First-principles data

| Crystal | Case | Method | Remark | Result |
|---|---|---|---|---|
| regular Si-Si bond with an added F atom near the SiO₂/relaxed Si₀.₅Ge₀.₅(001) interface | 0.7 Å into the Si0.5Ge0.5 from interface 2 | hybrid DFT (HSE06) | one site in one model; the passivant doesn't stay bonded at the defect; this method missed its lab check | (+1/-1) charge transition level above the VBM of Si₀.₅Ge₀.₅ 0.39 eV |
| P on Ge's site with added H near the interface of pseudomorphic Si0.5Ge0.5 on Si(001) | 3.5 Å into the Si0.5Ge0.5 from interface 1 | HISS | one site in one model; a metastable level in HSE06; the passivant doesn't stay bonded at the defect; the same calculation in HSE06 missed its lab check | (+2/+1) charge transition level above the VBM of Si₀.₅Ge₀.₅ 0.09 eV |